| Compound | Symmetry | Theory | Result |
|---|---|---|---|
| Ba3MgON2 | P4/mmm | DFT-r2SCAN | enthalpy of formation -1.14 eV atom⁻¹ |
| ThOsO4F4 | F-43m | DFT-HSE06 | theoretical energy band gap 3.79 eV |
| RbCrTe | P4/nmm | r2SCAN+rVV10 | theoretical Eg (direct) 0.38 eV |
| manganese diantimonide | Pnnm | DFT (LDA) | V/N 19.6 Å³/atom |